Mg2MoO5 (P-1) | r2SCAN | mass density: 3.80 g/cm³ | E_compound − E_competing phases: 60 meV/atom | cohesive energy of the solid: 5.46 eV atom⁻¹
Sc2GaTiO5 (Cm) | r²SCAN+U | mass density: 3.97 g/cm³ | E_compound − E_competing phases: 50 meV/atom | DOS at EF: 0.04 per eV per atom
NiY2SiO6 (P21/c) | r²SCAN+U | mass density: 5.78 g/cm³ | E_compound − E_competing phases: 75 meV/atom
Ir2NiO6 (P321) | r2SCAN | mass density: 10.00 g/cm³ | E_compound − E_competing phases: 61 meV/atom | cohesive energy of the solid: 4.92 eV atom⁻¹ | DOS at EF: 0.43 per eV per atom